Rb₅PuO₆ in C2/m, #12 by DFT-r2SCAN => single-crystal elastic constant C46 -2.6 GPa